Simulation summary

α-cristobalite SiO2(101) with 4.9 single silanols per nm², etch step (*CH2)SiF(CH3)2 + HCl(g) → *CH3 + SiClF(CH3)2(g) (HCl breaking the last Si-C back bond), 1.63 nm² cell; RPBE//r2SCAN+rVV10 (remark: not checked against measurements); adsorption energy E_ads before reaction (negative = exothermic): -0.09 eV; ΔE_rxn with reactants and products at infinite separation: -1.11 eV; ΔE_rxn from isolated reactants to adsorbed products (before desorption): -0.90 eV; desorption energy of the gas-phase product: -0.21 eV
H-covered Ge(111) with one adatom bound to each topmost Ge, etch step (*Ge)Ge(OH)3 + HF(g) → *GeH + GeF(OH)3(g) (HF breaking the last Ge-Ge back bond; once the site has reacted with 2 H2O), 1.25 nm² cell; RPBE//r2SCAN+rVV10 (remark: not checked against measurements); adsorption energy E_ads before reaction (negative = exothermic): -0.30 eV